Computed values

decomposition IrCl(CO)3* → Ir(CO)3* + Cl* over Si-terminated IrSi(011), indexed with b < a < c by rev-vdW-DF2 (remark: this method puts whole depositions too far uphill) => reaction energy for separately adsorbed reactants and products -0.90 eV
α-aluminum oxide, Rh in an interstitial position (Rh_i), spin state with total moment 0 μB for defect charge +3 and 1 μB for defect charge +2, metastable form of the defect at charge +2 by DD-r2SCAN => mass-weighted displacement ΔQ between charge states +3 and +2 1.50 amu^½ Å, maximum atomic displacement between charge states +3 and +2 0.19 Å
Q³ α-cristobalite SiO2(101) surface (4.9 SiOH nm⁻²), band of the torsion of NH2 bonded to Hf (mixed with the motion of the slab's own bonds; one mode per cell) at the reacting site after the step O-HfCl3* + NH3 → O-HfCl2(NH2)* + HCl (earlier: HfCl4 binds at O-H and loses Cl as HCl), supercell cross-section 1.6 nm² by PBEsol (remark: not checked against measurements; the product may have lower forms; less sure, as it couples to atoms that were held; rough, from few k-points) => total in-plane IR intensity per cell (both components added) 14 km/mol
aqueous cleavage of the Si-O bond of Si(CH3)(OH)2-OSiH3 (a cluster model of a low-k organosilicate) by water (helped by H2PO4⁻), with 3 extra explicit water molecules and 1 M etchant, via an associative route by PBE0-D3(BJ)/SMD//B3LYP-D4 (remark: this method missed its lab check; in ωB97M-V/SMD it lies below a neighboring minimum, so is no barrier from that side) => ΔG‡(TS1) vs. separated reactants (Si–O formation + H transfer, 25 °C) 68.2 kJ mol⁻¹, Gibbs free energy ΔG at 25 °C of the second transition state, in which the Si–O bond breaks and H is transferred, referenced to infinitely separated reactants 77.4 kJ mol⁻¹
S substituting for Si at the (114)[1-10] symmetric tilt grain boundary in C11b MoSi2, substituting on the most open Si site, one solute atom per 0.81 nm² by r²SCAN (remark: not checked against measurements) => E_seg relative to a substitutional site in bulk MoSi2 (negative if bound) -1.34 eV
NiAs-type nickel bismuthide by r2SCAN+SOC (remark: not checked against measurements) => combined area of the spin-up and spin-down Fermi surfaces 30.4 Å⁻², mean Fermi velocity vF 6.57 ×10⁵ m/s, N(EF) 0.703 states/(eV atom)
Ge(100)-(2×1):Cl with one Cl per dimer atom, etch step (*Ge)2(*GeCl)GeCl + H2O(g) → (*Ge)2(*GeCl)Ge(OH) + HCl(g) (H2O replacing Cl), supercell cross-section 1.28 nm² by r2SCAN+rVV10 (remark: not checked against measurements) => E_ads = E(surface + reactant) − E(surface) − E(reactant) -0.59 eV, E(separated products) − E(separated reactants) 0.55 eV, final-state energy relative to the separated reactants (products still adsorbed) 0.25 eV, energy required to desorb the volatile reaction product 0.30 eV
bixbyite indium(III) oxide (Ia-3), Fe-on-In substitution (Fe_In), charge +2, spin 3/2, on the In site with 6 O at a mean 2.18 Å, about S6 symmetry, nucleus: In with 6 O at 2.17 to 2.23 Å, 5.07 Å from the atom with the most spin, mean of 6 alike by HSE06 (remark: the isotropic part lacks core polarization) => principal ¹¹⁵In hyperfine coupling constant of smallest magnitude 1.04 MHz, ¹¹⁵In A-tensor principal component (middle in magnitude) 1.10 MHz, largest-magnitude principal value of the ¹¹⁵In hyperfine tensor 1.45 MHz
amorphous HfO2 with 6.7 OH/nm², reaction Hf(NEtMe)4 → HfC12H32N4(H)* (in which the surface's O-H bond parts, with what it took from the surface in brackets; Hf(NEtMe)4 = tetrakis(ethylmethylamido)hafnium) at a full inhibitor layer of aniline (bound by aniline + OH* → C6H6N* + H2O; 4.2 per nm²), cell footprint 1.19 nm², gas pressure set to 10 Pa by transition-state theory on optB88-vdW//r2SCAN+rVV10 (remark: not checked against measurements; a product has no bond to the surface, and might desorb; a surface atom is drawn up, over an unknown barrier; an unconfirmed saddle; crowded by its periodic images; one patch of a glass that a learned potential made; the product can fall back, so it assumes a further step that takes 1 s; with estimated vibrations) => log10 of the site-normalised net rate (s⁻¹) at 150 °C, parallel reactions not considered -25.9, log10 of the site-normalised net rate (s⁻¹) at 250 °C, parallel reactions not considered -24.8, log10 of the site-normalised net rate (s⁻¹) at 350 °C, parallel reactions not considered -24.1
bare Mo(110), C atom (in CH3In; bonded to 3 H and In) of reacted InMe3 (split into CH3In (on Mo) and 2 × CH3 (on Mo)), coverage 0.89 per nm² by RPBE ΔSCF on r2SCAN+rVV10 geometries (remark: not checked against measurements; other products may be lower; a charge-transfer final state, so the main line may lie higher) => C 1s binding energy shift with respect to C bound to 3 H and one In in gaseous trimethylindium after addition of the adsorbate-free substrate's work function -1.24 eV
layer of Al adatoms on the Al/Sc-terminated (111) surface of Al3Sc, cell cross-section 1.16 nm^2 by optB88-vdW//rev-vdW-DF2 (remark: not checked against measurements; at best metastable in rev-vdW-DF2; lies above a mixture of thinner and denser layers in rev-vdW-DF2) => ΔEf per adsorbate at 15.5 nm^-2 vs. Al(s), mean -0.03 eV
gas-phase reaction Mo(OEt)6 → MoH(OEt)5 + MeCHO by PBE0-D3(BJ) (remark: not checked against measurements) => reaction enthalpy at 298 K 148.4 kJ mol⁻¹, entropy of reaction at 298 K and 1 bar 201 J/(mol K)
pristine Cu(111), Sn atom (in Br2Sn; bonded to 2 Br, and to 3 Cu of the surface) of reacted SnBr4 (split into Br2Sn (on Cu) and 2 × Br (on Cu)), coverage = 1.14/nm2 by r2SCAN ΔSCF on r2SCAN+rVV10 geometries (remark: not checked against measurements; other products may be lower) => EB(Sn 3d5/2) + Φ(adsorbate-free surface) − EB(Sn 3d5/2 of Sn bonded to 4 Br in gas-phase SnBr4) -3.91 eV, initial-state Sn 3d5/2 CLS vs Sn bonded to 4 Br in SnBr4(g), after adding Φ of the adsorbate-free surface -1.15 eV, relaxation contribution to the Sn 3d5/2 chemical shift relative to Sn bonded to 4 Br in the free SnBr4 molecule, after addition of the adsorbate-free substrate's work function -2.76 eV
orthorhombic Hf0.5Zr0.5O2(100) on amorphous SiO2, mean line of the regular O atoms inside the amorphous SiO2 in a stack by PBEsol on HSE06 geometries (remark: one small model of the interface; the alloy is an ordered stand-in) => spread (standard deviation) of initial-state 1s core-level shifts among oxygen atoms 0.16 eV
the gas-phase ion-pair formation e⁻ + TaO(NH2) → TaO⁺ + NH2⁻ + e⁻ by ωB97M-V//ωB97X-D3(BJ) (remark: not checked against measurements; spin-contaminated) => thermodynamic threshold energy at 0 K 11.44 eV
amorphous InGaZnO4 of low density (5.24 g/cm³), O atom (bonded to 1 In and 2 Ga; 2.57 Å from the defect) at an O vacancy holding two H (charge 0; as two H on metals; the missing O was bonded to 2 Ga and 1 Zn; nearest metals Ga at 1.7 Å, Ga at 1.9 Å, Zn at 3.4 Å, In at 3.9 Å and Ga at 4.1 Å) by r²SCAN (remark: such values missed their lab check; a learned potential made the glass) => ¹⁷O quadrupole coupling C_Q (eQV_zz/h) 6.12 MHz, η (EFG) 0.47
loss of one I atom from adsorbed SiH2I to the surface, forming SiH2* and I*, on Si-terminated Mo3Si(110) by optB88-vdW//rev-vdW-DF2 (remark: not checked against measurements) => reaction energy for separately adsorbed reactants and products -0.33 eV
hexagonal boron nitride, Ti in an interstitial position (Ti_i) by r2SCAN+rVV10 with HSE06 band edges (remark: a lower state may be missing) => highest stable charge state 2 e, minimum stable charge state -1 e
CH2NH2 adsorbate on γ-phase TiAl(110) with Al termination by RPBE//rev-vdW-DF2 (remark: the same calculation in rev-vdW-DF2 missed its lab check) => formation energy (gas-phase references: CH4, NH3, H2) 1.23 eV
the gas-phase dissociative ionization e⁻ + ZnCl(iPr-amd) → ZnCl + iPr-amd⁺ (rearranged) + 2 e⁻, iPr-amd: N,N'-diisopropylacetamidinato by PBE0-D3(BJ)//ωB97X-D3(BJ) (remark: not checked against measurements) => thermodynamic threshold energy at 0 K 9.26 eV
aqueous-phase rupture of the Si–O linkage by H2O in aluminum silicate modeled as the cluster Si(OH)3-OAl(OH)2(H2O), associative reaction in pure water with 3 more waters included explicitly by ωB97M-V/C-PCM//B3LYP-D4 (remark: this method missed its lab check; the change with temperature is unreliable; the metal has fewer neighbors than in many solids, so may react far more easily than its film; the metal may hold too few waters; forms with a further bridge, which can be much lower, were left out) => log10 of the Eyring rate constant per bond (s⁻¹) in pure water at 80 °C 0.2, log10 of the Eyring rate constant per bond (s⁻¹) in pure water at 160 °C 1.7
θ-CuGa2 (P4/mmm), r2SCAN structure by LAK => mean Fermi velocity vF 12.8 ×10⁵ m/s
Ge–Ge scission by F⁻ in aqueous media (germanium modeled as the Ge(GeH3)2(OH)–GeH3 cluster), 3 additional explicit water molecules, 1 M etchant, direct pathway without adduct formation by r2SCAN-D4/SMD//B3LYP-D4 (remark: this method missed its lab check; ωB97M-V's barriers for Ge and SiGe are far above those from measured etch rates) => ΔG‡ at 25 °C (maximum rise in G from the reactants or any prior minimum) 113.9 kJ mol⁻¹, lg(k/s⁻¹) per bond from Eyring theory at 25 °C and c(etchant) = 1 mol/L -7.2
diamond cubic silicon (Fd-3m), vacancy–Li complex (Vac_Si–Li_i), total spin moment of 3 μB in the 0 charge state and 2 μB in the -1 charge state by r²SCAN (remark: the spin is unsure; such values missed their lab check) => emission FWHM at 0 K for electron capture in charge state 0 0.05 eV, PL FWHM (0 K, hole capture, initial charge -1) 0.12 eV
sixth transition state in the aqueous oxidation of the Ga-As bond of GaCl2(H2O)-AsH2 (a cluster model of GaAs) by Br2, 3 further explicit waters, etchant at 1 mol/L, multistep oxidation; at this point: As-Br forms and H transfer by ωB97M-V/SMD//B3LYP-D4 => Wiberg bond order between the central Ga and the leaving As 0.69, q_IAO(central Ga) 0.62 e, IAO charge on the leaving As 0.82 e
GaN(10-10) with one NH2 on each surface Ga atom and one H on each surface N atom, surface N atom (bonded to H and Ga, and to Hf of the adsorbate; accepting an H bond from N, donating an H bond to N; level with the adsorbate-free surface's top heavy atom) beside the adsorbed product of the step N-H* + HfCl4 → N-HfCl3* + HCl, coverage = 1.01/nm2 by r2SCAN on r2SCAN+rVV10 geometries (remark: the product may have lower forms) => Bader charge on N in the ground state -1.53 e, Bader charge on N in the core-hole state, including the charge of the hole -1.32 e
gaseous CH3NC(CH3)N by ωB97M-V//ωB97X-D3(BJ) (remark: not checked against measurements) => adiabatic ionization potential with rearrangement of the cation 6.65 eV
cation-codoped polar orthorhombic Hf0.5Zr0.5O2 containing Al (6.25% of cation sites) and Ta (6.25% of cation sites), zero stress, one Hf14Zr14Al2Ta2O64 SQS supercell, coherent switching path through the t-phase by HSE06 on r2SCAN+rVV10 geometries (remark: the tetragonal structure is distorted) => computed E_gap (at the transition state) 5.42 eV
a single B adatom on bare TiN(100) by r2SCAN+rVV10 => dTS(ad–N), shortest, lowest-barrier hop 1.64 Å, height h at the TS of the most favorable hop, above the top atom of the clean surface 1.05 Å, net Bader charge at the saddle point of the lowest-energy hopping path 0.41 e, adatom spin moment magnitude (Hirshfeld) at the lowest-barrier hopping saddle point 0.00 μ_B
zinc-blende SiGe, Ta-on-Si substitution (Ta_Si), ordered alloy, total magnetic moment 1 μB for q = 0 and 2 μB for q = -1 by HSE06 (remark: such barriers missed their lab check, and real ones can be far lower) => classical barrier to electron trapping by the defect in charge state 0, from configuration-coordinate curves 1.51 eV, Marcus-theory energy barrier to electron capture, initial charge 0 1.47 eV
pair of neutral S and Ta atoms in vacuum, energies in the center-of-mass system, collision at zero impact parameter, lowest state found by scalar-relativistic Hartree-Fock (remark: not checked against measurements) => minimum internuclear distance at a collision energy of 1000 eV 0.578 Å, minimum internuclear distance at a collision energy of 3000 eV 0.4085 Å
gas-phase dissociative ionization e⁻ + Ni(CO)3(CNMe) → Ni(CO)2(CNMe)⁺ + CO + 2 e⁻, CNMe: methyl isocyanide by ωB97M-V//ωB97X-D3(BJ) (remark: not checked against measurements; far from the other functionals; the double hybrid and the other functionals disagree) => thermodynamic threshold energy at 0 K 7.47 eV